First-principles data

α-cristobalite SiO2(101) with 4.9 single silanols per nm², band of the O-H stretch of weakly hydrogen-bonded OH bonded to Si (the higher in wavenumber of 2 such; one mode per cell) at the reacting site after the step O-SiMe3* + MoO2Cl2 → O-MoO2Cl* + SiMe3Cl (earlier: SiMe3(NMe2) binds at O-H and loses NMe2 as HNMe2), 1.6 nm² cell by GGA-PBEsol (remark: such values missed their lab check in r2SCAN+rVV10; the product may have lower forms) → wave number (harmonic) 3594 cm⁻¹